First-principles data

optB88-vdW predicts that Na$_2$CuRhCl$_6$ (#146) (remark: doubtful: it includes the strain energy of another functional's geometry) has a ΔE$_f$ of -1.26 eV atom⁻¹.
PBEsol gives FeTe (#194) a magnetic moment per atom of 0.73 μ_B/atom.